First-principles data

Compound & Space group & Method & Lattice parameter a [Å] & c-axis length [Å] & Density [g/cm^3] & Mean nearest-neighbour distance [Å] & Shortest Pt–X distance (X in the first shell) [Å] & Maximum first-shell Pt–neighbour separation r$_{max}$ [Å] \\
\hline
trigonal FePtNi & P3m1 & PBEsol & 2.640 & 6.247 & 13.63 & 2.510 & 2.639 & 2.660 \\